Simulation summary

We ran HSE06 hybrid DFT on Cs2PdCuCl6 (space group I4/mmm) and found that its mean density of states in a window of roughly ±0.4 eV centred on E_F is 0.228 states/eV per atom.
We ran AM05 on ordered Sr0.25Ca0.75Sb2 (space group Cm) and found that its mean density of states in a window of roughly ±0.4 eV centred on E_F is 0.323 states/eV per atom.
When La2SbTe (space group C2/m) is calculated with N12, the mean density of states in a window of roughly ±0.4 eV centred on E_F is 0.758 states/eV per atom.
When Cu2HgGeSe3Te (space group Cm) is calculated with r2SCAN+SOC, the mean density of states in a window of roughly ±0.4 eV centred on E_F is 0.106 states/eV per atom.
When ordered FeSn1.5Si0.5 (space group I4mm) is calculated with DFT (PBEsol), the mean density of states in a window of roughly ±0.4 eV centred on E_F is 0.658 states/eV per atom, the spin polarization near E_F is 19.95 %, the G_VRH is 41.38 GPa, the aggregate Young's modulus Y (VRH) is 110.1 GPa, the highest phonon frequency at q = 0 for the cell used in the calculation is 305.2 1/cm and the highest spin magnetic moment among all atomic sites is 0.350 μB.
When Sn7C (space group P-43m) is calculated with AM05+SOC, the mean density of states in a window of roughly ±0.4 eV centred on E_F is 0.361 states/eV per atom and the ΔH_mix from the Fd-3m end members C and Sn is 406.9 meV atom⁻¹.
We ran r2SCAN meta-GGA on ordered Ta0.5Nb0.5Co2Al3 (space group I4/mmm) (+1% biaxial strain in the (100) plane) and found that its mean density of states in a window of roughly ±0.4 eV centred on E_F is 0.491 states/eV per atom, its strain energy E_s is 2.541 meV atom⁻¹ and its average in-plane normal stress (+ tensile, − compressive) is 3.102 GPa.
When Zr3Ge2Sn (space group P3m1) is calculated with optB88-vdW, the mean density of states in a window of roughly ±0.4 eV centred on E_F is 0.720 states/eV per atom.
We ran DFT-LDA on ScPb (space group P21/m) and found that its mean density of states in a window of roughly ±0.4 eV centred on E_F is 0.639 states/eV per atom.
When Sr3ZrAl2O9 (space group P-3m1) is calculated with r2SCAN meta-GGA, the mean density of states in a window of roughly ±0.4 eV centred on E_F is 0.540 states/eV per atom.
We ran rev-vdW-DF2 on PdNi2ZnCd2 (space group I4mm) and found that its mean density of states in a window of roughly ±0.4 eV centred on E_F is 0.413 states/eV per atom.
We ran r2SCAN meta-GGA on Ni2Ga2Ge (space group C2/m) and found that its mean density of states in a window of roughly ±0.4 eV centred on E_F is 0.289 states/eV per atom.
When Sc2MnFeAu8 (space group I4/mmm) is calculated with DFT-LDA, the mean density of states in a window of roughly ±0.4 eV centred on E_F is 0.582 states/eV per atom, the spin polarization near E_F is -33.61 % and the highest spin magnetic moment among all atomic sites is 3.758 μB.
We ran HSE06 hybrid DFT on HfMoZrCN2 (space group Cmcm) (at 4 GPa) and found that its mean density of states in a window of roughly ±0.4 eV centred on E_F is 0.444 states/eV per atom.
We ran DFT (PBEsol) on Co2Al2Si (space group C2/m) and found that its mean density of states in a window of roughly ±0.4 eV centred on E_F is 0.581 states/eV per atom.
When BaNbP2O8 (space group C2/m) is calculated with OFR2 (remark: doubtful: a missing or small moment may come from starting with too little spin, or none), the mean density of states in a window of roughly ±0.4 eV centred on E_F is 0.482 states/eV per atom.
When La3YLu2Se3S3 (space group Cm) is calculated with r2SCAN+SOC, the mean density of states in a window of roughly ±0.4 eV centred on E_F is 0.429 states/eV per atom.
When MnPdNi10 (space group C2/m) is calculated with r2SCAN+rVV10, the mean density of states in a window of roughly ±0.4 eV centred on E_F is 0.937 states/eV per atom, the spin polarization near E_F is -69.03 % and the highest spin magnetic moment among all atomic sites is 3.683 μB.
When Hf4RhAg (space group P4/mmm) is calculated with HSE06 hybrid DFT, the mean density of states in a window of roughly ±0.4 eV centred on E_F is 0.440 states/eV per atom.
We ran HSE06 hybrid DFT on LaAgHgGa2 (space group F222) and found that its mean density of states in a window of roughly ±0.4 eV centred on E_F is 0.322 states/eV per atom.
When Ir6Zn3AlGa2 (space group Immm) is calculated with r2SCAN+SOC, the mean density of states in a window of roughly ±0.4 eV centred on E_F is 0.305 states/eV per atom and the ΔE_mix vs. Fm-3m Ir2ZnGa and Fm-3m Ir2ZnAl is -1.439 meV atom⁻¹.
When TiNiSi4 (space group C2/m) is calculated with AM05, the mean density of states in a window of roughly ±0.4 eV centred on E_F is 0.360 states/eV per atom.
When MgPb2As2 (space group C2/m) is calculated with AM05, the mean density of states in a window of roughly ±0.4 eV centred on E_F is 0.248 states/eV per atom.
We ran r2SCAN meta-GGA on V2Mn3 (space group Fmmm) and found that its mean density of states in a window of roughly ±0.4 eV centred on E_F is 0.916 states/eV per atom.
We ran HSE06 hybrid DFT on AuAl (space group P4/nmm) and found that its mean density of states in a window of roughly ±0.4 eV centred on E_F is 0.248 states/eV per atom.
We ran HSE06 hybrid DFT on Hf3ScTi4Sb4 (space group I4mm) and found that its mean density of states in a window of roughly ±0.4 eV centred on E_F is 0.463 states/eV per atom.
We ran HSE12s on ordered Ba0.5Ca0.5Cu2In (space group Pmm2) and found that its mean density of states in a window of roughly ±0.4 eV centred on E_F is 0.427 states/eV per atom and its ΔE_mix vs. Pmma CaCu2In and Pmma BaCu2In is 32.67 meV atom⁻¹.
When Nb8Ni3Ru (space group C2/m) (-2% biaxial strain in the (001) plane) is calculated with r2SCAN meta-GGA, the mean density of states in a window of roughly ±0.4 eV centred on E_F is 0.947 states/eV per atom, the strain energy E_s is 10.17 meV atom⁻¹ and the average in-plane normal stress (+ tensile, − compressive) is -5.101 GPa.
When ordered La3AsSe1.5S0.5 (space group C2) is calculated with r2SCAN-L, the mean density of states in a window of roughly ±0.4 eV centred on E_F is 0.505 states/eV per atom.
When HfZrMoNi (space group P4mm) is calculated with DFT (PBEsol), the mean density of states in a window of roughly ±0.4 eV centred on E_F is 0.846 states/eV per atom.
We ran r2SCAN+rVV10 on CrAu5 (space group Cmmm) and found that its mean density of states in a window of roughly ±0.4 eV centred on E_F is 0.315 states/eV per atom and its highest spin magnetic moment among all atomic sites is 3.949 μB.
When Ta3Mo3Al2C4 (space group P-3m1) is calculated with LDA+SOC, the mean density of states in a window of roughly ±0.4 eV centred on E_F is 0.481 states/eV per atom.